{"compound": "YMg14Al", "space_group": "Amm2", "method": "r2SCAN", "volume [Å³/atom]": 22.8}
{"compound": "La2Rh4ZnSn3", "space_group": "P-4m2", "method": "r2SCAN", "volume [Å³/atom]": 21.1}
{"compound": "Ca3Ag2Ge", "space_group": "P-3m1", "method": "r2SCAN", "volume [Å³/atom]": 24.3}
{"compound": "HgInCl", "space_group": "I4/mmm", "method": "r2SCAN+rVV10", "volume [Å³/atom]": 27.5}
{"compound": "ordered Mg3In0.5Ga1.5", "space_group": "P2_1/m", "method": "r2SCAN", "volume [Å³/atom]": 20.0}
{"compound": "Li2GeAs2", "space_group": "P2_1/c", "method": "r2SCAN", "volume [Å³/atom]": 20.8}
{"compound": "VFeRu", "space_group": "P-3m1", "method": "r2SCAN", "volume [Å³/atom]": 13.0}
{"compound": "Zr2TaSe6", "space_group": "C2/m", "method": "r2SCAN+rVV10", "volume [Å³/atom]": 24.9}
{"compound": "C10H18N2O7Zn", "space_group": "P-1", "method": "r2SCAN+rVV10", "volume [Å³/atom]": 8.7}
{"compound": "Sr4AuIn", "space_group": "Pnma", "method": "r2SCAN", "volume [Å³/atom]": 37.8}
{"compound": "Ba6Tc3O14", "space_group": "P3", "method": "r2SCAN", "volume [Å³/atom]": 18.1}
{"compound": "SrNi2Ga2", "space_group": "Fddd", "method": "r2SCAN", "volume [Å³/atom]": 18.6}
{"compound": "Sc3RhPdPtGa3", "space_group": "P-6", "method": "r2SCAN", "volume [Å³/atom]": 17.0}
{"compound": "ordered Hf0.75Ti0.25C", "space_group": "Cmmm", "method": "r2SCAN", "volume [Å³/atom]": 11.9}
{"compound": "ordered SrPt2Sn0.5Si1.5", "space_group": "P-4m2", "method": "r2SCAN", "volume [Å³/atom]": 19.4}
{"compound": "TlAuBr2Cl2", "space_group": "C2/c", "method": "r2SCAN+rVV10", "volume [Å³/atom]": 28.6}
{"compound": "LaAlTe2", "space_group": "Pm", "method": "r2SCAN+rVV10", "volume [Å³/atom]": 29.3}
{"compound": "Sc2Ag2Ga3", "space_group": "Cmcm", "method": "r2SCAN", "volume [Å³/atom]": 18.6}
{"compound": "ScMnZn11", "space_group": "C2/m", "method": "r2SCAN", "volume [Å³/atom]": 14.8}
{"compound": "CsK3Se2", "space_group": "Pmc21", "method": "r2SCAN+rVV10", "volume [Å³/atom]": 35.5}
{"compound": "BaRuSi", "space_group": "Cmcm", "method": "r2SCAN+rVV10", "volume [Å³/atom]": 29.0}
{"compound": "Ta4WGeB2", "space_group": "I4/mcm", "method": "r2SCAN", "volume [Å³/atom]": 13.9}
{"compound": "Co2O(PO4)", "space_group": "C2/c", "method": "r2SCAN+U", "volume [Å³/atom]": 10.8}
{"compound": "InTiVBr6", "space_group": "C2", "method": "r2SCAN+U+rVV10", "volume [Å³/atom]": 30.8}